Simulation summary

Q: What does r2SCAN+rVV10 give for tetragonal Sr4As2O(001) deposited on cubic Si(111), coincidence cell 2?
A: The shortest interfacial contact distance is 2.59 angstrom.

Task: estimate the r2SCAN+rVV10 result for Pm-3m VIr3(100) on Fd-3m MgIn2S4(100) (remark: this method failed a lab check: work of separation).
Answer: ideal work of separation 2.75 J/m2